Computed values

cubic WMnFeGa intermetallic (P-43m) | r2SCAN | formation energy from the elements 0.12 eV atom⁻¹
monoclinic Mg2SSeTe6Zn6 (Cm) | HSE06 | formation energy from the elements -0.81 eV atom⁻¹
tetragonal TiNbWRu3 intermetallic (P4mm) | TM | formation energy from the elements -0.24 eV atom⁻¹
monoclinic barium palladium phosphide Ba3Pd2P4 (C2/m) | HSE06 | formation energy from the elements -1.07 eV atom⁻¹
rhombohedral strontium bismuth oxide Sr3BiO6 (R-3) | MACE-MPA-0 (machine-learned potential) | formation energy from the elements -2.18 eV atom⁻¹
RbCuZnS2 (Cmme) | HSE06 | formation energy from the elements -0.90 eV atom⁻¹
tetragonal lithium barium platinum oxide LiBa2PtO6 (P4/mmm) | SevenNet-0 (machine-learned potential) | formation energy from the elements -1.44 eV atom⁻¹
trigonal C3N3Nb5Ti (P3m1) | PET-OMat-S (machine-learned potential) | formation energy from the elements -0.71 eV atom⁻¹